Simulation summary

At the PBEsol+DMFT level, the zirconium vanadium oxide ZrVO4 [P2/c, #13] shows a largest long-lived d-shell local moment in the paramagnetic state of 0.978 μ_B and a maximum short-time (τ = 0) d-shell moment of 1.538 μ_B.